First-principles data

When Pt/Re/Rh(111) at +1% strain, 150 °C is calculated with PBE, the center of the d band is -3.13 eV, the lowest energy of exchange with the subsurface layer is 0.44 eV, the E_ads(CO) is -1.39 eV, the M-CO stretch of top-site CO is 475 cm⁻¹ and the atop CO C-O stretch is 2067 cm⁻¹. We ran PBE on L12 TiPt3 (Pm-3m) and found that its theoretical band gap is 0.00 eV.